{"formula": "reaction Al(CH3)* → Al* + CH3* on Al-terminated D023-ZrAl3(110)", "xc": "harmonic transition-state theory on rev-vdW-DF2", "remark": "this method missed its lab check on barriers", "log₁₀ of the forward rate constant k_f (s⁻¹) at 200 °C": 3.8, "log₁₀ of the forward rate constant k_f (s⁻¹) at 300 °C": 5.2, "log₁₀ of the forward rate constant k_f (s⁻¹) at 400 °C": 6.2, "log10 of the site-normalized backward rate constant in s⁻¹ at unit coverages, 300 °C": 6.4}
{"formula": "reaction HfH(cyclo[CCHCHCHCH])(Cp)* → Hf(cyclo[CCHCHCHCH])(Cp)* + H* on Hf/N-terminated HfN(100)", "xc": "harmonic transition-state theory on r2SCAN+rVV10//rev-vdW-DF2", "remark": "the same calculation in rev-vdW-DF2 missed its lab check on barriers", "log₁₀ of the forward rate constant k_f (s⁻¹) at 200 °C": 1.0, "log₁₀ of the forward rate constant k_f (s⁻¹) at 300 °C": 3.2, "log₁₀ of the forward rate constant k_f (s⁻¹) at 400 °C": 4.7, "log10 of the site-normalized backward rate constant in s⁻¹ at unit coverages, 300 °C": 6.9}
{"formula": "dissociation of adsorbed WF6 into adsorbed WF5 and F on H-covered, Si-terminated tetragonal WSi2(112) (7.2 H nm⁻²)", "case": "simulation cell of 1.24 nm² in the surface plane", "xc": "harmonic transition-state theory on r2SCAN+rVV10//rev-vdW-DF2", "remark": "the same calculation in rev-vdW-DF2 missed its lab check on clean surfaces' barriers; the layer rearranges into a higher form than its reference, and a lower one may exist; only an estimate, as no saddle converged; may be too fast, as any rise to the separated fragments isn't counted", "log₁₀ of the forward rate constant k_f (s⁻¹) at 200 °C": 4.6, "log₁₀ of the forward rate constant k_f (s⁻¹) at 300 °C": 5.9, "log₁₀ of the forward rate constant k_f (s⁻¹) at 400 °C": 6.8}
{"formula": "cyclo[C(CH3)(SiCl3)CHCHCHCH]* → (MeCp)* + SiCl3* on the Si-terminated HfSi(210) surface (axes b < c < a)", "xc": "harmonic transition-state theory on optB88-vdW//rev-vdW-DF2", "remark": "the same calculation in rev-vdW-DF2 missed its lab check on barriers", "log₁₀ of the forward rate constant k_f (s⁻¹) at 200 °C": 4.6, "log₁₀ of the forward rate constant k_f (s⁻¹) at 300 °C": 6.2, "log₁₀ of the forward rate constant k_f (s⁻¹) at 400 °C": 7.3, "log10 of the site-normalized backward rate constant in s⁻¹ at unit coverages, 300 °C": -14.9, "log10 of the reactive sticking probability at 300 °C": -2.2}
{"formula": "HCHO* decomposition to CH2* + O* over Rh(111) in the presence of coadsorbed ethylcyclopentadienyl (EtCp) at 1.9 nm⁻²", "case": "simulation cell of 1.57 nm² in the surface plane", "xc": "harmonic transition-state theory on r2SCAN+rVV10//rev-vdW-DF2", "remark": "the same calculation in rev-vdW-DF2 missed its lab check on clean surfaces' barriers; the slab's lower magnetic state isn't used", "log₁₀ of the forward rate constant k_f (s⁻¹) at 200 °C": 1.4, "log₁₀ of the forward rate constant k_f (s⁻¹) at 300 °C": 3.5, "log₁₀ of the forward rate constant k_f (s⁻¹) at 400 °C": 4.9, "log10 of the site-normalized backward rate constant in s⁻¹ at unit coverages, 300 °C": 0.8}
{"formula": "the reaction SiHCH3* → CH3* + SiH* on Si-terminated Mo5Si3(110)", "xc": "harmonic transition-state theory on optB88-vdW//rev-vdW-DF2", "remark": "the same calculation in rev-vdW-DF2 missed its lab check on barriers", "log₁₀ of the forward rate constant k_f (s⁻¹) at 200 °C": -4.3, "log₁₀ of the forward rate constant k_f (s⁻¹) at 300 °C": -1.4, "log₁₀ of the forward rate constant k_f (s⁻¹) at 400 °C": 0.6, "log10 of the site-normalized backward rate constant in s⁻¹ at unit coverages, 300 °C": 0.9}
{"formula": "the reaction Al(CH3CH(CH2)CH3)(Cp)* → Al(CH3CH(CH2)CH3)* + (Cp)* on Al-terminated NiAl(100)", "xc": "harmonic transition-state theory on RPBE//rev-vdW-DF2", "remark": "an adsorbate's ring lies on the surface, and has nearly left its metal; no saddle, as the path falls straight to the products", "log₁₀ of the forward rate constant k_f (s⁻¹) at 200 °C": 11.6, "log₁₀ of the forward rate constant k_f (s⁻¹) at 300 °C": 12.0, "log₁₀ of the forward rate constant k_f (s⁻¹) at 400 °C": 12.2}
{"formula": "reaction SiH4* + Br* → SiH3* + HBr* on Mo/Si-terminated tetragonal MoSi2(110)", "xc": "harmonic transition-state theory on r2SCAN+rVV10//rev-vdW-DF2", "remark": "the same calculation in rev-vdW-DF2 missed its lab check on barriers", "log10 of the forward rate constant in s⁻¹ at 200 °C, per site at unit coverages": -1.7, "log10 of the forward rate constant in s⁻¹ at 300 °C, per site at unit coverages": 1.0, "log10 of the forward rate constant in s⁻¹ at 400 °C, per site at unit coverages": 2.8, "log10 of the site-normalized backward rate constant in s⁻¹ at unit coverages, 300 °C": 13.0}
{"formula": "Mo(321): MoO(acac)* -> MoO* + acac*", "case": "acac: acetylacetonate", "xc": "harmonic transition-state theory on RPBE//rev-vdW-DF2", "log₁₀ of the forward rate constant k_f (s⁻¹) at 200 °C": 10.9, "log₁₀ of the forward rate constant k_f (s⁻¹) at 300 °C": 11.4, "log₁₀ of the forward rate constant k_f (s⁻¹) at 400 °C": 11.7, "log10 of the site-normalized backward rate constant in s⁻¹ at unit coverages, 300 °C": 11.1}
{"formula": "transfer of SiI2 from adsorbed cyclo[C(CH2CH3)(SiI2)CHCHCHCH] to the (Co,Si)-terminated (110) face of CoSi2 to leave an adsorbed EtCp ligand", "xc": "harmonic transition-state theory on RPBE//rev-vdW-DF2", "log₁₀ of the forward rate constant k_f (s⁻¹) at 200 °C": 11.0, "log₁₀ of the forward rate constant k_f (s⁻¹) at 300 °C": 11.7, "log₁₀ of the forward rate constant k_f (s⁻¹) at 400 °C": 12.2}
{"formula": "reaction Ni(dmap)2* → Ni(CH3N(CH3)CH2C(CH3)O)(dmap)* + H* on Ni/Si-terminated NiSi(010) (axes b < a < c)", "case": "dmap: 1-dimethylamino-2-propoxide", "xc": "harmonic transition-state theory on optB88-vdW//rev-vdW-DF2", "remark": "the same calculation in rev-vdW-DF2 missed its lab check on barriers; a much lower path may exist", "log₁₀ of the forward rate constant k_f (s⁻¹) at 200 °C": -0.3, "log₁₀ of the forward rate constant k_f (s⁻¹) at 300 °C": 2.1, "log₁₀ of the forward rate constant k_f (s⁻¹) at 400 °C": 3.8, "log10 of the site-normalized backward rate constant in s⁻¹ at unit coverages, 300 °C": 0.6, "log10 of the reactive sticking probability at 300 °C": 0.0}
{"formula": "reaction Ti(CH3)Cl2* → TiCl2* + CH3* on Si/Ti-terminated C54-TiSi2(131) (axes a < b < c)", "xc": "harmonic transition-state theory on optB88-vdW//rev-vdW-DF2", "remark": "the same calculation in rev-vdW-DF2 missed its lab check on barriers", "log₁₀ of the forward rate constant k_f (s⁻¹) at 200 °C": 8.1, "log₁₀ of the forward rate constant k_f (s⁻¹) at 300 °C": 8.8, "log₁₀ of the forward rate constant k_f (s⁻¹) at 400 °C": 9.2, "log10 of the site-normalized backward rate constant in s⁻¹ at unit coverages, 300 °C": 8.8}